Calculated properties

When the Ga_Zr–Ga_Zr center in baddeleyite (ZrO₂) is calculated with HSE06 hybrid DFT, the pair binding energy (E_F at midgap, > 0 is attractive) is 0.04 eV and the pair binding energy (neutral pair from neutral constituents, > 0 is attractive) is 1.60 eV.
When the V_In–Sn_Ga center in Ga1 In1 O4 Zn1 (No. 10) (an ordered alloy) is calculated with r2SCAN meta-GGA (remark: Sn_Ga–v_In(-1) can rearrange into a lower defect; Sn_Ga–v_In can rearrange into a lower defect), the pair binding energy ((Sn_Ga-V_In)′ formed from Sn_Ga• + V_In′′, > 0 is attractive) is 0.71 eV.
We ran HSE06 hybrid DFT on F on O's site next to O on N's site in Si2N2O (Cmc21) and found that its pair binding energy ((F_O-O_N)•• formed from F_O• + O_N•, > 0 is attractive) is -0.60 eV, its pair binding energy ((F_O-O_N)× formed from F_O′ + O_N•, > 0 is attractive) is 1.99 eV and its pair binding energy ((F_O-O_N)′′ formed from F_O′ + O_N′, > 0 is attractive) is 0.41 eV.
We ran PBE0 on the Si_Ga–S_O center in monoclinic Ga₂O₃ (remark: S_O–Si_Ga(+5) has rearranged away from the named sites; S_O–Si_Ga(+5) may not be converged; the host may rearrange around S_O–Si_Ga(+5); S_O(+4) may not be converged; the host may rearrange around S_O(+4)) and found that its pair binding energy ((S_O-Si_Ga)••••• formed from S_O•••• + Si_Ga•, > 0 is attractive) is -1.62 eV.